Computed values

RPBE//rev-vdW-DF2 run on MoF6* → MoF5* + F* on Mo(321) (remark: it probably has a faster way to split; no saddle, as the path falls straight to the products; a reactant or product has no intact minimum; further bonds break past the saddle) finished: energy of the highest point on the proposed path relative to the gas-phase reactant = -2.21 eV
r2SCAN+rVV10//rev-vdW-DF2 run on reaction Ru(dmpd)2* → Ru(CH3C(CH)CHC(CH2)CH3)(dmpd)* + H* on Ru(0001) precovered with 5.0 H per nm², 1.59 nm² cell, dmpd: 2,4-dimethylpentadienyl (remark: the same calculation in rev-vdW-DF2 missed its lab check on clean surfaces' barriers; the search may have missed a lower arrangement of the layer; the barrier may be too low, as DFT didn't follow the whole path; any barrier to entering the layer is left out; no saddle, as the path falls straight to the products; the top lies below the separated reactants or products) finished: energy of the highest point on the proposed path relative to the gas-phase reactant = -1.36 eV